argutite (GeO2), Al_{Ge}–Al_{Ge} center, charge 0, spin 1, about Cs symmetry, nucleus: Ge with 6 O at 1.83 to 1.97 Å, 1.97 Å from the atom with the most spin; hybrid DFT (HSE06) (remark: the isotropic part lacks core polarization); ⁷³Ge isotropic HF parameter a: 4.18 MHz; ⁷³Ge dipolar hyperfine constant T (A∥ = a_iso + 2T): 0.15 MHz